Computed values

| compound | symmetry | case | functional | surface energy [J/m^2] |
|---|---|---|---|---|
| Na2YMoO4(PO4) | Ibca, No. 73 | (0 0 1) face, outermost layer 2 O, subsurface Mo | r²SCAN | 0.4 |
| Cs3BiO3 | P213 | (100) surface, ending in O over Cs, BiO and Cs2O | r2SCAN+rVV10 | 0.5 |
| orthorhombic YNiO3 perovskite(1 2 1) surface | - | outermost layer O, subsurface 4 O and Y | r²SCAN | 1.8 |
| La2(SO4)3 | C2/c | (20-1) surface, ending in half a plane of O over O, La, O, O, S, O, SO2, O, S, O, O, La, O, 2 O and O | r²SCAN | 0.5 |
| Ba3P2 (barium phosphide) | I-42d, No. 122 | (1 1 0) face, outermost layer half a layer of Ba, subsurface Ba2P2, P, Ba, 2 P, Ba, P, Ba2P2, 6 Ba and Ba2P2 | r2SCAN+rVV10 | 0.7 |
| SmTe2 | P4/nmm | (001) surface, ending in Te over Sm | r2SCAN+rVV10 | 0.6 |
| LaPO4 | P6222 | (11-20) surface, ending in half a plane of O over half a plane of O, half a plane of La2P2, half a plane of O, 2 O, half a plane of O and LaP | r²SCAN | 0.7 |
| HoPdGa intermetallic | Pnma, No. 62 | (1 0 0) face, outermost layer Ho, subsurface Ga | r²SCAN | 1.4 |
| Ta6MoPt intermetallic | I4/mmm, No. 139 | (1 0 1) face, outermost layer half a layer of Pt, subsurface Ta | r²SCAN | 3.0 |
| BaSn3 intermetallic | P6_3/mmc, No. 194 | (0001) face, outermost layer BaSn3, subsurface BaSn3 | r²SCAN | 0.3 |
| La3V2N6 | I4/mmm | (103) surface, ending in La over 2 N | r²SCAN | 1.5 |
| LaIr2GaP (lanthanum iridium gallium phosphide) | P4/nmm, No. 129 | (1 1 2) face, outermost layer P, subsurface Ir | r²SCAN | 1.0 |
| Ba6BiSe4 (barium bismuth selenide) | Cmcm, No. 63 | (1 0 0) face, outermost layer Ba6BiSe4, subsurface Ba6BiSe4 | r2SCAN+rVV10 | 0.7 |
| Ca3Cu2Al7 intermetallic | R-3m, No. 166 | (01-12) face, outermost layer 2 Al, subsurface Cu | r²SCAN | 1.1 |
| fluorite PuO2(1 1 0) surface | - | outermost layer PuO2, subsurface PuO2 | r²SCAN | 1.4 |
| Ba2TbNbO6 (barium terbium niobium oxide) | I4/m, No. 87 | (1 0 0) face, outermost layer O, subsurface O and Ba2TbNbO2 | r²SCAN | 1.1 |